Computed values

PBEsol+DMFT gives tetragonal Nb2W (space group I4/mmm) a largest screened d-shell local moment in the paramagnetic phase of 0.080 μB, a max. instantaneous d moment of 1.723 μB and a quasiparticle mass enhancement factor m*/mb of 1.067. r2SCAN meta-GGA gives TiCo5 (space group Cmmm) (on the lattice of TiIr5) (remark: doubtful) a lowest optical phonon frequency at Γ (imaginary shown as negative) of 93.24 cm⁻¹. SG4 gives cubic LiLuPtSn (space group F-43m) an average volume per atom of 18 A^3/atom. DFT (PBEsol) gives Ga2Al2P3Sb (space group R3m) an E_f of -0.3 eV atom⁻¹.